Calculated properties

r²SCAN+rVV10 gives a sheet of HMnCl3 (P-1) (2 layers) (remark: not the ground state) a cleavage energy of 0.2 J/m².
vdW-DF3-opt1 gives a neutral Hf-on-Ta antisite (Hf_{Ta}) in Hf₂TaS₅Te (P3m1, #156) (relative to the pure elements, supercell of 36 atoms) (remark: doubtful: it includes the strain energy of another functional's geometry) a formation enthalpy of -1.9 eV.
GGA-PBEsol gives the (100) facet of CeCuOS (P4/nmm, #129) (5.8 Å slab) a mean NN distance of 2.235 Å, a separation of the film's two opposite outermost atomic planes of 4.038 Å and a minimum nearest-neighbour distance of 2.201 Å.
MS1 predicts that Ba₃As₂O₂Se₆ (P3̄m1, #164) has a calculated VBM–CBM gap of 1.1 eV.
LDA gives the (100) surface of In3BiSe (P21/m) (13.0 Å film) (remark: doubtful: it includes the strain energy of another functional's geometry) a surface energy σ of 0.5 J/m².
r²SCAN gives the (001) facet of Ni₂HfSi (Pmma, #51) (12.1 Å slab) a density of states N(E) averaged over approximately E_F ± 0.2 eV of 0.661 states/eV per atom.
LDA gives NbVRu₂ (P4/mmm, #123) a density of states N(E) averaged over approximately E_F ± 0.2 eV of 0.926 states/eV per atom and a mean Fermi velocity ⟨v_F⟩ of 3.582 10⁵ m/s.
r²SCAN gives the (010) facet of LiMgCl₂Br (P2₁/m, #11) (7.5 Å slab) a VBM depth below vacuum of 8.0 eV.
HSE gives In₂Al₃Ga₃P₆Sb₂ (Cm, #8) (remark: doubtful: it includes the strain energy of another functional's geometry) a mixing enthalpy with respect to P3m1 InGa₃P₃Sb and P3m1 InAl₃P₃Sb of 1.422 meV/atom.
r²SCAN predicts that IrNi₇ (Fm3̄m, #225) has a density of states N(E) averaged over approximately E_F ± 0.4 eV of 1.174 states/eV per atom, a spin polarization near E_F of -60.48 % and a maximum atom-resolved spin moment of 0.925 μB.
HSE predicts that substitutional Tl on the Ga site (Tl_{Ga}) in CaRh₂GaSi (P4/nmm, #129) (on 1 of 6 sublattice sites) has a density of states N(E) averaged over approximately E_F ± 0.4 eV of 0.283 states/eV per atom.
BEEF-vdW predicts that substitutional Ta on the Zr site (Ta_{Zr}) in ZrAg₂ (I4/mmm, #139) (on 1 of 9 sublattice sites) has a density of states N(E) averaged over approximately E_F ± 0.4 eV of 0.577 states/eV per atom.